{"compound": "Ba3SSe2", "space_group": "Immm", "method": "LDA", "remark": "doubtful", "average electron effective mass [mₑ]": 0.38}
{"compound": "Al3Ga2N4P", "space_group": "Imm2", "method": "HSE06", "average electron effective mass [mₑ]": 0.37}
{"compound": "KGaO2", "space_group": "P63/mmc", "method": "HSE06", "average electron effective mass [mₑ]": 0.34}
{"compound": "Ru3As2P10", "space_group": "P1", "method": "r2SCAN", "average electron effective mass [mₑ]": 0.45}
{"compound": "NaCaBN2", "space_group": "I-4m2", "method": "LDA", "average electron effective mass [mₑ]": 0.50}
{"compound": "ordered CdSi0.5Ge0.5N2", "space_group": "I-4", "method": "r2SCAN", "average electron effective mass [mₑ]": 0.22}
{"compound": "LiHg2GaTe4", "space_group": "I-42m", "method": "r2SCAN", "average electron effective mass [mₑ]": 0.09}
{"compound": "CuAgCdGeS2Te2", "space_group": "C2", "method": "mTASK", "average electron effective mass [mₑ]": 0.14}
{"compound": "Ni2CuAgC8N8", "space_group": "Amm2", "method": "r2SCAN+rVV10", "remark": "doubtful", "average electron effective mass [mₑ]": 1.70}
{"compound": "PTeS2", "space_group": "P1", "method": "optB86b-vdW", "average electron effective mass [mₑ]": 0.37}
{"compound": "ordered Mg0.75Zn0.25Se", "space_group": "R-3m", "method": "r2SCAN", "average electron effective mass [mₑ]": 0.28}
{"compound": "SnPbSe4O12", "space_group": "P-1", "method": "PBEsol+D3(BJ)", "remark": "doubtful", "average electron effective mass [mₑ]": 2.11}
{"compound": "LiTiPtTl", "space_group": "F-43m", "method": "LMBJ", "average electron effective mass [mₑ]": 2.60}
{"compound": "Sr2NF", "space_group": "Fd-3m", "method": "r2SCAN+D3(BJ)-ATM", "average electron effective mass [mₑ]": 0.39}
{"compound": "NaLi2O3", "space_group": "R32", "method": "HSE06", "average electron effective mass [mₑ]": 0.69}
{"compound": "Sr3PtO4", "space_group": "I4/mmm", "method": "PBEsol", "average electron effective mass [mₑ]": 0.78}